KNa2GdBr6 [R3]
functional: r²SCAN+rVV10, with HSE06's ε∞
static dielectric constant: 6

olivine-type lithium manganese arsenate
functional: r²SCAN+U
net magnetic moment: 0.0 μB/atom

Ba2LuSbO6 [Fm-3m, cubic]
functional: hybrid DFT (HSE06)
computed least direct gap: 5.41 eV
computed band gap with spin-orbit coupling: 5.41 eV

ZnAlSbTe [R3m, rhombohedral], (01-18) slab
functional: DFT (r2SCAN)
surface energy: 0.5 J/m2

AlSiCN [P3m1, trigonal]
functional: r²SCAN with the gap of HSE06, with independent particles
highest principal long-wave refractive index: 2.26
energy of the single oscillator that stands for its dispersion: 9.0 eV

Mg3Se2S [Cc, monoclinic]
functional: DFT (r2SCAN)
lattice thermal conductivity along a at 300 K by the Boltzmann equation in r2SCAN: 13.73 W/(m K)
lattice thermal conductivity along b at 300 K by the Boltzmann equation in r2SCAN: 11.59 W/(m K)
lattice thermal conductivity along c at 300 K by the Boltzmann equation in r2SCAN: 13.63 W/(m K)
free path beyond which half of the heat is carried at 300 K by the Boltzmann equation in r2SCAN: 136.6 nm
mean lattice thermal conductivity with one isotope of each element at 300 K by the Boltzmann equation in r2SCAN: 13.46 W/(m K)
share of the heat-carrying phonons' scattering that is by four-phonon collisions at 300 K by the Boltzmann equation in r2SCAN: 9.7 %

Sc3AlO6 [R-3, rhombohedral], temperature: 300
functional: Boltzmann equation in PET-MAD, on a structure that the potential relaxed and DFT didn't
share of the lattice thermal conductivity that is tunnelling between modes at 300 K by the Boltzmann equation in a learned potential: 4.99 %
share of the heat-carrying phonons' scattering that is by four-phonon collisions at 300 K by the Boltzmann equation in a learned potential: 2.7 %
free path beyond which half of the heat is carried at 300 K by the Boltzmann equation in a learned potential: 51.0 nm
lattice thermal conductivity along a at 300 K by the Boltzmann equation in a learned potential: 16.65 W/(m K)
lattice thermal conductivity along b at 300 K by the Boltzmann equation in a learned potential: 16.65 W/(m K)
lattice thermal conductivity along c at 300 K by the Boltzmann equation in a learned potential: 14.77 W/(m K)

CoNi3Si8 [Pm-3m, cubic], (110) slab, non-spin-polarized
functional: DFT (r2SCAN)
surface energy: 1.5 J/m2

Pd2AsTe [P2_1/c, monoclinic]
functional: DFT (r2SCAN)
volume: 20 Å³/atom

CrZr2O6 [P-1, triclinic]
functional: r²SCAN+U
free path beyond which half of the heat is carried at 300 K by the Boltzmann equation in r2SCAN+U: 18.9 nm
share of the heat-carrying phonons' scattering that is by four-phonon collisions at 300 K by the Boltzmann equation in r2SCAN+U: 2.5 %

Rb2NaNbS4 [Fddd]
functional: r²SCAN+rVV10
density: 2.74 g/cm³
energy above competing phases: 56 meV/atom
cohesive energy: 4.10 eV/atom

EuBr2 [Pnnm]
functional: DFT (r2SCAN)
shear modulus: 8 GPa
Young's modulus: 21 GPa

Hf2CAs [P6_3/mmc, hexagonal]
functional: the bands' velocities (r²SCAN, with PBEsol's spin-orbit correction)
plasma energy in r2SCAN, with any correction for spin-orbit coupling: 4.38 eV

Zr6Co16Ge7 [Fm-3m]
functional: DFT (r2SCAN)
shear modulus: 102 GPa
Young's modulus: 256 GPa

Cu3SiO4 [I-42m, tetragonal]
functional: r²SCAN+U
density: 5.30 g/cm³
energy above competing phases: 104 meV/atom

SrSn3S4 [R3m, rhombohedral]
functional: DFT (r2SCAN)
shear modulus: 7 GPa
Young's modulus: 20 GPa